Simulation summary

the CHCHCHCHCCH adsorbate on the N/Ti-terminated TiN(100) facet was studied in rev-vdW-DF2, where its shortest bond from adsorbate C to surface Ti equals 2.20 Å and its longest C-C bond length within the adsorbate equals 1.43 Å. CHC on (131)-oriented C54 TiSi2 with a mixed Si/Ti terminating layer (crystal axes chosen so that a < b < c) was studied in rev-vdW-DF2, where its shortest bond from adsorbate C to surface Ti equals 1.98 Å, its shortest bond from adsorbate C to surface Si equals 1.88 Å, its C-C bond length within the adsorbate equals 1.44 Å and its C-H bond length within the adsorbate equals 1.11 Å. SiMe4 adsorbed on bare Ti(0001) (molecularly adsorbed at 0.84 per nm²) was studied in vdW-DF2, where its shortest bond from adsorbate C to surface Ti equals 2.67 Å. NiCp2 adsorbed on bare anatase TiO2(101) (molecularly adsorbed at 0.86 per nm²) was studied in r2SCAN+rVV10 (remark: the gap nearly closes, so it's sensitive to the cell and method), where its shortest bond from adsorbate C to surface Ti equals 2.72 Å, its largest change in Ni-C bond length on adsorption equals -0.021 Å and its largest change in C-C bond length on adsorption equals 0.011 Å. Within rev-vdW-DF2, CCCC adsorbed on Al-terminated γ-TiAl(110) is found to have a shortest bond from adsorbate C to surface Ti of 2.02 Å, a shortest bond from adsorbate C to surface Al of 1.98 Å and a longest C-C bond length within the adsorbate of 1.41 Å. Within rev-vdW-DF2, CHCHCHC adsorbed on Si-terminated TiSi(210) (axes b < c < a) is found to have a shortest bond from adsorbate C to surface Ti of 1.96 Å, a shortest bond from adsorbate C to surface Si of 1.87 Å, a longest C-C bond length within the adsorbate of 1.43 Å and a longest C-H bond length within the adsorbate of 1.11 Å. atomic C adsorbate on the Al3Ti(110) surface with Al termination was studied in rev-vdW-DF2, where its shortest bond from adsorbate C to surface Ti equals 1.96 Å and its shortest bond from adsorbate C to surface Al equals 2.02 Å.